When interstitial H at the (101) twin boundary of C54-TiSi2 (solute loading 2.49 atoms nm⁻², a the shortest axis, c the longest) is calculated with DFT-r2SCAN (remark: the solute's site lies off the boundary plane), the shortest H-Si distance is 1.79 Å, the shortest H-Ti distance is 1.84 Å, the Bader charge of the H solute is -0.67 e and the expansion normal to the boundary, relative to the clean one is 0.04 Å.